Simulation summary

Task: estimate the r²SCAN+U result for BaSrNiPoO6 (I-4).
Answer: energy above the convex hull of competing phases 14 meV atom⁻¹

Task: estimate the r²SCAN+D4 result for SbAsClF7 (P-1).
Answer: energy above the convex hull of competing phases 19 meV atom⁻¹

Q: What does r²SCAN give for Be2NbN3 (Cc)?
A: The energy above the convex hull of competing phases is 20 meV atom⁻¹.

Q: What does r²SCAN+U give for MnNbSbO6 (P4_2nm)?
A: The energy above the convex hull of competing phases is 30 meV atom⁻¹.

Q: What does r²SCAN give for tetragonal CuCr2O4 (I4_1/amd)?
A: The energy above the convex hull of competing phases is 6 meV atom⁻¹.

Task: estimate the r²SCAN result for Ca2Si (Fm-3m).
Answer: energy above the convex hull of competing phases -43 meV atom⁻¹

Q: What does r²SCAN give for Ba3Nb2O8 (R-3)?
A: The energy above the convex hull of competing phases is 24 meV atom⁻¹.

Q: What does r²SCAN give for Th3HgN (Pm-3m)?
A: The energy above the convex hull of competing phases is 65 meV atom⁻¹ and the total density of states (TDOS) at E_F is 0.88 per eV per atom.

Q: What does r²SCAN give for KNaPd2H6 (Fm-3m)?
A: The energy above the convex hull of competing phases is 42 meV atom⁻¹ and the total density of states (TDOS) at E_F is 0.13 per eV per atom.

Q: What does r²SCAN+rVV10 give for CsNaMn2As2 (P4mm)?
A: The energy above the convex hull of competing phases is 31 meV atom⁻¹.

Task: estimate the r²SCAN+U result for K14Co8O23 (Cm).
Answer: energy above the convex hull of competing phases 46 meV atom⁻¹

Q: What does r²SCAN+rVV10 give for MgPdF6 (P-1)?
A: The energy above the convex hull of competing phases is 49 meV atom⁻¹.